* gas-phase ion-pair formation e⁻ + BF3(NCMe) → BF3⁻ + MeCN⁺ + e⁻, NCMe: acetonitrile: PBE0-D3(BJ)//ωB97X-D3(BJ) (remark: not checked against measurements) 0 K thermochemical threshold energy 12.56 eV
* W(110), with half a layer of O in threefold hollows (2×1), band of the antisymmetric W-O stretch of O bonded to three W (the higher in wavenumber of 2 such; 8 modes per cell), 1.1 nm² cell: r2SCAN+rVV10 (remark: not checked against measurements) IR intensity per cell with the field normal to the surface 0.0 km/mol